formula, system, method, remark, result
amorphous SiO₂ with 4.1 OH/nm², "band of the O-H stretch of weakly hydrogen-bonded OH bonded to Si (one mode per cell) at the reacting site before the step O-H* + HfCl4 → O-HfCl3* + HCl, lateral cell size 1.5 nm²", r²SCAN+rVV10, "one small patch, and a learned potential made the glass", average length of the bonds undergoing the stretching vibration 0.966 Å; Cartesian force constant of the bonded pair projected onto the bond axis 47.7 eV/Å²; H···O H-bond distance 2.30 Å
Si(110) surface with all other sites capped by H, "band of the Si-H stretch of SiH bonded to three Si (2 modes per cell) at the reacting site after the step SbH3(g) → SbH2* + H* (at two bonded surface atoms (bare Si and bare Si)), lateral cell size 1.3 nm²", GGA-PBEsol, the product may have lower forms, average length of the bonds undergoing the stretching vibration 1.511 Å